## wurtzite GaN co-doped with Ca (8.33% of cation sites) and Si (8.33% of cation sites), (0001) film, in-plane biaxial strain +2%, a single quasi-random Ga40Ca4Si4N48 configuration
DFT (r2SCAN) results
remark: not checked against measurements
c-axis longitudinal speed of sound under open-circuit conditions: 7.64 km/s

## layered hexagonal (held flat) GaN with Zn on 8.33% of the cation sites and Si on 8.33% of the cation sites, stress-free, one quasi-random Ga40Zn4Si4N48 cell
HSE06 on r²SCAN+rVV10 geometries results
remark: not checked against measurements
energy difference from the wurtzite phase, E − E_wurtzite: 462.9 meV per formula unit

## the gas-phase ion-pair formation e⁻ + TeO2F → TeO2⁺ + F⁻ + e⁻
B2GP-PLYP-D3(BJ)//ωB97X-D3(BJ) results
remark: not checked against measurements
thermodynamic energy threshold E_thr at 0 K: 9.72 eV

## c-In2O3, H(i), charge state +1
DFT (r2SCAN) results
average Bader charge of 2 O atoms 3.8 Å from the defect center: -1.28 e